Computed values

Formula; Space group; System; Method; Remark; Result; expt.
amorphous InGaZnO4; -; "O atom (bonded to 2 In, 1 Ga and 1 Zn; 2.77 Å from the defect) at an O vacancy holding one H (charge -1; as H on metal; the missing O was bonded to 1 In, 1 Ga and 1 Zn; nearest metals In at 1.6 Å, Ga at 1.7 Å, Zn at 2.5 Å, Zn at 2.7 Å and Ga at 3.7 Å)"; HSE06 on r2SCAN geometries; "such values missed their lab check; a learned potential made the glass; metals trap two of the electrons, and in HSE06 such forms are almost never as stable as charge +1"; ¹⁷O quadrupole coupling constant (C_Q) -3.25 MHz; -
H/InP(110) with 2.7 H atoms nm⁻² adsorbed on the originally clean surface; -; reaction H(g) → H(surface), 1.47 nm² cell; rev-vdW-DF2//r2SCAN+rVV10; r2SCAN+rVV10 missed its lab check on metals; mean energy change of the reaction on going from zero to this coverage -2.54 eV; -
lone F ad-atom directly on GaN(10-10), with no layer in between; -; -; rev-vdW-DF2; the same calculation in r2SCAN+rVV10 missed its lab check on barriers; "adatom migration barrier for hopping in the most favourable direction 0.375 eV; hopping diffusion barrier E_hop along the next-easiest direction after the easiest 2.134 eV"; -
reaction of the HF2⁻ anion with YF2(H2O)–OY(OH)2(H2O) (model compound for Y2O3) that cleaves the Y–O linkage in water; -; 3 further explicit waters, etchant at 1 mol/L, a path on which the metal first binds the new group; ωB97M-V/SMD//B3LYP-D4; "this method missed its lab check; includes the metal's uptake of water; the metal may hold too few waters; forms with a further bridge, which can be much lower, were left out"; "electronic energy ΔE of the prereaction complex referenced to the free reactants -178.8 kJ/mol; ΔE‡_el (separated reactants → TS1, Y-F bond formation) -166.9 kJ/mol; electronic energy of the first intermediate (bond intact, new non-water ligand on the metal) relative to the separated reactants -211.7 kJ/mol; ΔEel(TS2, Y–F formation) vs. separated reactants -181.3 kJ/mol; electronic energy change from separated reactants to the second intermediate, in which the metal has gained a ligand other than water and the bond is still intact -228.2 kJ/mol; electronic energy of TS3 (Y-O bond cleavage) relative to the separated reactants -176.2 kJ/mol"; -
the gas-phase reaction Al(C2H5)2(CH3O) → AlH(C2H5)2 + HCHO; -; -; r2SCAN-D4//PBE0-D3(BJ); not checked against measurements; ΔH_rxn at 298 K 233.3 kJ/mol; -
corundum (aluminum oxide); -; substitutional Ge impurity at the Al site complexed with an O vacancy, charge -1; r2SCAN; such values missed their lab check, which had only other elements; "Al 2p binding energy shift from the defect-free crystal in the initial-state approximation, for one atom 2.3 Å from the defect centre (lower value of 2 site types at this distance) -0.50 eV; initial-state chemical shift of the aluminum 2p binding energy, referenced to the perfect lattice, for the atom with the higher value of 2 distinct kinds lying 2.3 Å from the centre of the defect -0.33 eV; Al 2p binding energy shift relative to defect-free bulk in the initial-state approximation (single atom 2.5 Å from the defect centre) -0.47 eV; Al 2p binding energy shift relative to defect-free bulk in the initial-state approximation (single atom 3.3 Å from the defect centre) -0.62 eV"; -
gaseous TaF5(OMe2)⁻; -; doublet, anion of: (dimethyl ether)pentafluorotantalum; ωB97X-D3(BJ); -; "highest Hirshfeld-partitioned spin population at a single F center 0.06; Hirshfeld spin population on the dimethyl ether ligand 0.04"; -
beta-silicon nitride; P63/m; substitutional Se impurity at the N site, charge +1, on the N site with 3 Si at 1.73 to 1.74 Å, atom: Si with 4 N at 1.68 to 2.13 Å and 1 Se at 2.31 Å, 2.3 Å from the defect; r2SCAN ΔSCF; "such values missed their lab check; the frozen core may make Si's shifts 10 to 20% too large"; "binding-energy shift of the Si 2p photoemission peak from its position in the defect-free material 0.79 eV; initial-state contribution to the Si 2p core-level shift relative to the perfect crystal 1.07 eV; screening contribution to the Si 2p binding-energy shift with respect to the pristine crystal -0.28 eV"; -
carbon; Fd-3m; Rh substitutional, in its lowest form at each charge; DD-r2SCAN; the spin is unsure; "relaxation volume in charge state -1 with the Fermi level at the valence band maximum 12.8 Å³; defect relaxation volume in charge state -1 at EF = E_CBM 11.9 Å³; min. slope of formation energy vs. (001) biaxial tensile strain across orientational variants of the defect, q = -1, EF = VBM -816 meV/%; biaxial strain coefficient of the defect formation energy ((001) plane, tensile positive), highest value over all orientations, charge state -1, Fermi energy at the valence-band edge -597 meV/%; strain sensitivity of the defect formation energy under [110] uniaxial tensile stress, signed minimum over orientations (q = -1, Fermi level at VBM) -575 meV/%; maximum strain derivative of the defect formation energy over orientations, uniaxial tension along [110], charge state -1, Fermi level at the VBM -232 meV/%"; -
Si(100)-2×1 surface saturated with H–Si–Si–NH2 dimers, all oriented the same way within a row; -; B atom (bonded to 3 Cl, and to N of the surface) of intact adsorbed BCl3, coverage 0.85 per nm²; PBEsol ΔSCF on r2SCAN+rVV10 geometries; not checked against measurements; B 1s core-level shift with respect to B bound to 3 Cl atoms in gaseous BCl3 -3.08 eV; -
Th at the Σ11 (113)[1-10] symmetric tilt grain boundary in fcc Ir; -; one solute atom per 0.86 nm²; r2SCAN; not checked against measurements; surface segregation energy from a substitutional site in bulk Ir, solute at its most stable site on either fracture surface (negative if bound) -4.95 eV; -
the aqueous cleavage of the In-O bond of In(OH)2(H2O)-OZn(OH)(H2O)2 (a cluster model of an oxide of In, Ga, Zn or Sn, such as IGZO or ITO) by OH⁻; -; 3 further explicit waters, etchant at 1 mol/L, hydrolysis; r2SCAN-D4/SMD//B3LYP-D4; "this method missed its lab check; includes the metal's uptake of water; the metal may hold too few waters; forms with a further bridge, which can be much lower, were left out"; "G(reactant complex) − G(separated reactants) at 25 °C -48.5 kJ/mol; G(TS) − ΣG(isolated reactants) for In–O bond cleavage at 25 °C -7.5 kJ/mol; Gibbs free energy of the product complex relative to the separated reactants at 25 °C -31.2 kJ/mol"; -
NH3-assisted hydrolysis of the Si–N bond in the silicon nitride cluster model Si(NH2)3-N(SiH3)2 in aqueous solution; -; 3 further explicit waters, etchant at 1 mol/L, associative path; ωB97M-V/SMD//B3LYP-D4; this method missed its lab check; "Gibbs free energy change at 25 °C from the separated reactants to transition state 4 (H-transfer step) 61.6 kJ/mol; G(INT4, adduct) − G(separated reactants) at 25 °C 48.2 kJ/mol; relative free energy ΔG of the Si–N bond-breaking transition state TS5 at 25 °C (separated reactants taken as zero) 48.4 kJ/mol; Gibbs free energy of the product complex relative to the separated reactants at 25 °C -30.5 kJ/mol"; -
adsorbate-free W(110); -; "surface W atom (bonded to 10 W, and to 2 N of the adsorbate; level with the adsorbate-free surface's top heavy atom; one of 2 alike) beside reacted N2O (split into N2 (on W) and O (on W)), coverage 0.88 per nm²"; r2SCAN+rVV10; other products may be lower; "shortest W-W bond distance 2.68 angstrom; d_max(W–W) 3.25 angstrom; smallest r(W–N) to the adsorbed species 2.20 angstrom; d_max(W–N_ads) 2.22 angstrom"; -
gas-phase dissociation SiMe3(NEtMe)⁺ → SiMe2(NEtMe) + CH3⁺; -; -; ωB97M-V//ωB97X-D3(BJ); not checked against measurements; fragmentation energy at 0 K 6.24 eV; -
decomposition step of surface-bound cyclic CCH2CH2CHCHCH2CH2CH to cyclic CCCH2CH2CHCHCH2CH2 plus adsorbed H on Ru(0001); -; -; rev-vdW-DF2; -; "breaking C-H bond distance at the TS 1.49 angstrom; magnitude of the imaginary frequency at the transition state in the rigid-slab approximation 750 cm⁻¹; net atomic Bader charges summed over the adsorbate in the transition state -0.70 e; ZPE correction to the forward barrier -0.09 eV"; -
gas-phase dissociation SiCl(NHMe) → Si(NHMe) + Cl; -; -; PBE0-D3(BJ)//ωB97X-D3(BJ); not checked against measurements; bond cleavage energy at 0 K 4.46 eV; -
Si0.5Ge0.5(100)-(2×1), with one Cl on each dimer atom; -; "etch step (*Ge)(*Si)SiCl2 + HCl(g) → (*Si)SiCl3 + *GeH (HCl breaking the Si-Ge back bond; once the site has reacted with 1 Cl2), 1.22 nm² cell"; transition-state theory on RPBE//r2SCAN+rVV10; "r2SCAN+rVV10 missed its lab check on barriers; a lower path may exist; includes the strain of a crowded layer; one random arrangement of the alloy"; "log10 of the gas-surface reaction rate per open site in s⁻¹ at 1 Torr and 25 °C, gas phase as the initial state -36.4; log10 of the gas-surface reaction rate per open site in s⁻¹ at 1 Torr and 250 °C, gas phase as the initial state -19.8; log10 of the gas-surface reaction rate per open site in s⁻¹ at 1 Torr and 600 °C, gas phase as the initial state -10.8"; -
germanium-I; -; Ag substitutional, net spin 1 μB at charge 0 and 2 μB at charge -1; HISS; "the spin is unsure; this method missed its lab check"; "trap level Et − Ev (−/0) 0.34 eV; trap depth Ec − Et (−/0) 0.73 eV"; Ge (Fd-3m): defect level above the valence band 0.7 eV (for Ag, acceptor), defect level below the conduction band 0.09 eV (for Ag, acceptor)
reaction W(CO)3(NH3)(g) + e⁻ → W(CO)3⁺(g) + NH3(g) + 2e⁻; -; -; PBE0-D3(BJ)//ωB97X-D3(BJ); not checked against measurements; thermochemical threshold at 0 K 9.72 eV; -
clean molybdenum (110) surface; -; "MoO2Cl2 adsorbed on a full inhibitor layer of thiophene (bound by thiophene → C4H4S*; 2.6 per nm²), less one molecule per cell,, 1.54 nm² cell"; r2SCAN+rVV10; not checked against measurements; adsorption energy of the intact molecule, negative when bound -5.50 eV; -
tungsten disilicide; I4/mmm; slip by 1/2[1-11] on the (110) plane, between atomic planes 2.27 Å apart; LDA on r2SCAN geometries; not checked against measurements; unstable stacking fault energy γ_usf with in-plane relaxation also allowed 2093 mJ/m²; -
a shorted capacitor of polar (Pca21) Hf0.5Zr0.5O2 (111) between Ru(0001) electrodes; -; 6 cation planes thick, ordered alloy, hcp Ru strained to fit the film, abrupt single-domain model, polarization counted from cubic fluorite, with 1/2 O added for each outermost cation at its top interface; LDA on r2SCAN+rVV10 geometries; not checked against measurements; "ferroelectric modulation of the two-interface mean electron barrier (P↑ minus P↓) -0.02 eV; energy asymmetry between the polar states, E(Pup) − E(P_down) -0.52 J/m2"; -
two-atom system of uncharged O and Hf in free space; -; lowest electronic state found, relative to the separate atoms; scalar-relativistic PBE0; "not checked against measurements; lacks spin-orbit coupling, which matters here"; "interaction energy at a separation of 0.8 Å 141.5 eV; interaction energy at a separation of 0.9 Å 79.03 eV; interaction energy at a separation of 1 Å 43.61 eV; interaction energy at a separation of 1.1 Å 22.36 eV; interaction energy at a separation of 1.2 Å 9.222 eV; interaction energy at a separation of 1.3 Å 1.094 eV"; -